r2SCAN gives a Zn atom (bonded to 5 O; to 6 O without the defect; 2.33 Å from the defect) at an O vacancy (charge 0; the missing O was bonded to 4 Zn; nearest metals Zn at 1.4 Å, Zn at 1.6 Å, Zn at 1.7 Å, Zn at 2.3 Å and Zn at 3.1 Å) in amorphous In-Zn oxide (In:Zn = 1:2) (remark: such values missed their lab check; a learned potential made the glass; the sign means little, as η is near 1) a ⁶⁷Zn quadrupolar coupling constant C_Q of -15.3 MHz and a quadrupolar asymmetry parameter ηQ of 0.93.
r2SCAN predicts that the recoil ejection of MoBr from the surface of initially bare Mo(110), then modified (added Br: 3.6 per nm²) (kick along the outward normal to the group MoBr as a whole with ligands that it shared with its neighbours, which has 10 Mo-Mo and 2 Br-Mo bonds to the surface and whose Mo lies 2.07 Å below the highest atom, 0.84 nm² cell at 0 K) has a ⟨d(Mo-Mo)⟩ to the surface before the kick of 2.88 Å, a pre-kick mean Br-Mo bond length to the surface of 2.73 Å, an intra-group Mo-Br bond length in the unkicked structure of 2.66 Å, a Σq_Bader of the group before the kick of -0.43 e, an atoms-in-molecules (AIM) charge on the kicked Mo before the impulse of 0.11 e and a mean Bader charge on the bonded Mo neighbors before the kick of 0.06 e.
HSE06 predicts that the Ti adatom defect in free-standing monolayer TiS₃ (remark: depends on the cell's size; such values missed their lab check) has a (2+/+) thermodynamic transition level above the valence band edge of -0.07 eV, a (2+/+) thermodynamic transition level below the conduction band edge of 1.16 eV and a Fermi-level position of the +2/+1 charge-state transition, with the vacuum level as zero of -5.84 eV.
HSE06 predicts that the F-Y pair (F_O–Y_Zr) in zirconium(IV) silicate (I4₁/amd) (charge +1, spin 1/2, about C1 symmetry, nucleus: F with 1 Si at 1.66 Å, 1 Y at 2.34 Å and 1 Zr at 2.57 Å, part of the defect, 3.02 Å from the atom with the most spin) (remark: in a test radical the isotropic part was over 25% off the all-electron value) has an a_iso(¹⁹F) of -2.65 MHz and an anisotropic ¹⁹F hyperfine constant b (A∥ = a + 2b) of 4.13 MHz.
r2SCAN gives an O atom (bonded to 2 Ga and 1 Zn at 1.82 to 2.03 Å) (the lower in coupling of 2 such) in amorphous Ga-Zn-O with Ga:Zn = 2:1 (quenched, defect-free, sample ID 3) (remark: such values missed their lab check; a learned potential made the glass; the sign means little, as η is near 1) an electric quadrupole coupling constant C_Q of the O-17 nucleus of -5.14 MHz and a quadrupolar asymmetry parameter ηQ of 1.
PBEsol on HSE06 geometries gives Si on As's site next to a vacancy of Ga in zinc-blende GaAs (F-43m) (charge -1, spin 1/2, about Cs symmetry, nucleus: As with 3 Ga at 2.46 Å, with the most spin) (remark: this charge is never the stable one; not a gapped ground state in this method; the isotropic part lacks core polarization; in a test radical the isotropic part was over 25% off the all-electron value) an A_iso(⁷⁵As) of 162 MHz and a ⁷⁵As anisotropic HFCC (A∥ − A_iso)/2 of 92.1 MHz.
LAK on r2SCAN geometries gives an O vacancy holding one H (charge 0; with one electron trapped on metals) in amorphous InGaZnO4 (cooled at 3 K/ps) (remark: not checked against measurements; a learned potential made the glass; such forms are almost never the stable ones; most sites may ionize in a larger cell; some sites aren't minima in HSE06; some sites have a separate and much higher structure than the next lower charge's) a mean overall electron spin resonance rms line width due to In, Ga and H hyperfine structure across 13 sites of 213.0 mT, a minimum standard deviation of the full EPR spectrum due to In, Ga and H hyperfine coupling among 13 sites of 64.5 mT, a SD of the complete ESR hyperfine pattern from In, Ga and H (maximum of 13 sites) of 797.1 mT and a site-to-site scatter (1σ, 13 sites) in the standard deviation of the entire EPR pattern arising from In, Ga and H hyperfine interactions of 196.4 mT.
r2SCAN gives BAs (F-43m) with Ge on 3.12% of the B sites (1.1×10²¹ cm⁻³) (periodic array of neutral dopants, at the undoped r2SCAN lattice, no spin-orbit coupling) (remark: not checked against measurements) an EF relative to the CB edge (undoped host, rigid bands, equal number of added electrons) of 0.301 eV and a density of states at EF with the host bands unperturbed and EF shifted to give the same electron concentration of 6.7e+21 per eV per cm³.
RPBE gives a 6-atom Mn cluster on bare ZrN(100) (lowest form found, unreacted with the surface) (remark: the same calculation in r2SCAN+rVV10 missed its lab check; the program warned about an electronic state) an energy gain per atom on clustering of isolated adatoms (positive if clustering is favourable) of 0.85 eV, a single-atom removal energy, referenced to an isolated adatom on the surface of 1.03 eV, a mean adsorption energy per atom relative to free atoms (positive = exothermic) of 2.31 eV, a reaction energy for dissociation into adsorbed fragments of 4 and 2 atoms of 1.96 eV and a reaction energy for dissociation into adsorbed fragments of 3 and 3 atoms of 2.30 eV.
r2SCAN+rVV10 gives the reaction Ge-S + H2 → Ge-H + H-S of one molecule with one Ge-S bond in GeS₂ in the amorphous state (for cleavage of one 2.25 Å bond selected for a low transition-state energy, where the attacked Ge has 4 S neighbors and the departing S has 2 Ge neighbors, with an Ge–S–Ge angle of 104°) (remark: this method missed its lab check on reaction energies; a learned potential made the glass; other bonds change too; includes a lasting rearrangement of the glass) a free energy change of the reaction at 25 °C with every gaseous species at 1 bar of 0.34 eV, a free energy change of the reaction at 400 °C with every gaseous species at 1 bar of 0.82 eV and a free energy change of the reaction at 900 °C with every gaseous species at 1 bar of 1.46 eV.
r2SCAN+rVV10 gives the band of the umbrella of CH3 bonded to N (mixed with the antisymmetric deformation of CH3 bonded to N; 9 modes per cell) at the reacting site after the step Hf(NMe2)4 → Hf(NMe2)3* + NMe2* on clean Al(111) (1.1 nm² surface cell) (remark: the product may have lower forms) a relative contribution of the named vibration to the band of 79 %.
r2SCAN predicts that an O atom (bonded to 3 Ga; 3.88 Å from the defect) at an O vacancy holding two H (charge +2; as one H on metal and a hydroxyl; the missing O was bonded to 2 Ga and 1 Zn; nearest metals Ga at 1.8 Å, Ga at 1.9 Å, Zn at 2.6 Å, Ga at 2.9 Å and Ga at 3.7 Å) in amorphous InGaZnO_x (In/Ga/Zn molar ratio 1/4/1) (remark: not checked against measurements; a learned potential made the glass; without the cell's charged background, about 0.2 eV higher per unit of positive charge; with the core hole its sign may differ) has an initial-state O 1s core-level shift (CLS) from the mean O binding energy in the defect-free film of 0.71 eV and an O 1s binding energy shift without final-state effects, relative to the same atom in the absence of the defect of 0.11 eV.
rev-vdW-DF2//r2SCAN+rVV10 gives the etch step *W + *OH + HCl(g) → *W-Cl + H2O(g) (HCl turning OH into H2O; once the site has reacted with 1 HCl) on clean (001) facet of m-WO₃ (1.08 nm² supercell) (remark: not checked against measurements; a better way to the gas may need less) a desorption energy of the gaseous reaction product of 2.11 eV.
r2SCAN+rVV10 gives ZnEt2 adsorbed on β-Si3N4(0001) with 6.0 Cl and 6.0 NH per nm² (adsorbed without dissociation, 0.67/nm²) (remark: at best metastable, as a reacted form is lower in r2SCAN+rVV10) a minimum non-bonding separation of adsorbate Zn from surface Cl of 3.24 Å.
r2SCAN on r2SCAN+rVV10 geometries predicts that a surface W atom (bonded to 10 W, and to W of the adsorbate; level with the adsorbate-free surface's top heavy atom; one of 2 alike) beside the adsorbed product of the step WF4* → WF3* + F* (earlier: WF6 dissociates at its bond to F, then the fragment gives F to the face) on clean W(110) (adsorption density 0.88 nm⁻²) (remark: the product may have lower forms) has a Bader charge on W in the ground state of 0.01 e and a Bader charge of W with the core hole (hole charge included) of -0.64 e.
DD-r2SCAN gives Sc on Ti's site in anatase TiO2 (I41/amd) (net spin 0 μB at charge +1 and 1 μB at charge 0) (remark: the same atoms are lower as another defect; the spin is unsure; may be a broken-symmetry spin state) a mass-weighted displacement ΔQ between charge states +1 and 0 of 2.50 amu^½ Å and a largest single-atom relaxation between charge states +1 and 0 of 0.20 Å.
r2SCAN+rVV10 predicts that the reaction Zn(C2H5)2(g) → ZnC2H5* + C2H5* (dissociative adsorption; ZnC2H5 goes to the As atom and C2H5 to the Al atom) at two bonded surface atoms (bare Al and bare As) on clean AlAs(110) (1.36 nm² cell) (remark: its k-points omit Γ, so the gap may be too wide) has a calculated E_LUMO − E_HOMO of the thin slab before the step (surface states counted) of 1.85 eV and a calculated thin-slab band gap including surface states with the products adsorbed of 1.86 eV.
r2SCAN gives an In atom (with a share of the trapped electrons; neighbours O at 2.12, 2.14 and 2.16 Å; nearest metal Ga at 2.74 Å; 1.78 Å from the defect) at an O vacancy (charge 0; the missing O was bonded to 2 In and 1 Ga; nearest metals In at 1.8 Å, Ga at 1.8 Å, In at 2.5 Å, Ga at 3.6 Å and Ga at 3.6 Å) in amorphous In-Ga-O with In:Ga = 1:2 (remark: a learned potential made the glass) a s-electron gain inside the atomic sphere vs. the same atom with no defect of 0.14.
transition-state theory on r2SCAN+rVV10 predicts that the reaction Sr-O + NH3 → Sr-NH2 + H-O of one molecule with one Sr-O bond in amorphous SrTiO3 (at one 2.41 Å bond picked for a low transition state, with the attacked Sr bonded to 7 O, and the leaving O to 2 Ti and 1 Sr at angles of 106° and 159° to the bond) (remark: not checked against measurements; a learned potential made the glass; other bonds change too; the search is unsure in glasses with a metal; rough, as the saddle's unstable mode wasn't resolved; the attacked bond doesn't fully break; no tunnelling or back reaction) has a base-10 logarithm of the per-bond reaction rate in s⁻¹ under equilibrium with the gas phase (p = 1 bar, T = 400 °C) of 1.2 and a base-10 logarithm of the per-bond reaction rate in s⁻¹ under equilibrium with the gas phase (p = 1 bar, T = 900 °C) of 2.6.
r2SCAN predicts that an O atom (bonded to 1 In, 1 Ga and 1 Zn; 3.30 Å from the defect) at interstitial H (charge -1; as a hydroxyl; nearest metals Zn at 2.3 Å, Zn at 2.4 Å, In at 2.4 Å, Zn at 2.5 Å and Ga at 3.3 Å) in amorphous InGaZnO_x (In/Ga/Zn molar ratio 2/1/2) (remark: such values missed their lab check; a learned potential made the glass; it may ionize in a larger cell; metals trap two of the electrons, and in HSE06 such forms are almost never as stable as charge +1) has an electric quadrupole coupling constant C_Q of the O-17 nucleus of 4.34 MHz and a quadrupolar asymmetry parameter ηQ of 0.22.
HSE06 gives the Be-Li pair (Be_Al–Li_Al) in aluminium nitride (charge -1, spin 1, about C1 symmetry, nucleus: N with 1 Be at 1.78 Å, 2 Al at 1.89 to 1.91 Å and 1 Li at 2.18 Å, with the most spin) a local p-channel spin population (PAW-sphere projection) of 0.507 electrons.
r2SCAN gives Nbᵢ migration in tungsten silicide (I4/mmm) a m_Nb, lowest-energy state of 0 μB, a defect relaxation volume in the ground state of 31.2 Å^3, a d_min(Nb-Si) in the lowest-energy configuration of 2.49 Å and a d_min(Nb-W) in the lowest-energy configuration of 3.22 Å.
r2SCAN gives gold interstitial in amorphous Ta₄N (relaxed from the largest voids, site-averaged) (remark: this method missed its lab check; a learned potential made the glass; other atoms move most in some hops; some hops don't start from their lowest state; single hops understate the barrier to diffusion) a lowest single-hop migration barrier of 2.31 eV and an E_sol at the saddle point of the easiest hop, referenced to bulk Au of 1.87 eV.
r2SCAN gives an H atom (neighbours In at 1.80 Å (which has 5 O), Zn at 1.85 Å (4 O); nearest O at 2.54 and 2.57 Å) at interstitial H (charge -1; as H on metal; nearest metals In at 1.8 Å, Zn at 1.9 Å, Ga at 2.3 Å, In at 2.6 Å and In at 3.5 Å) in amorphous InGaZnO_x (In/Ga/Zn molar ratio 2/3/1) (remark: such values missed their lab check, which had only other elements; a learned potential made the glass; usually not the lowest form at this charge; includes a lasting rearrangement of the glass) a C_Q (e²qQ/h) of ²H of 0.040 MHz and a quadrupolar asymmetry parameter ηQ of 0.70.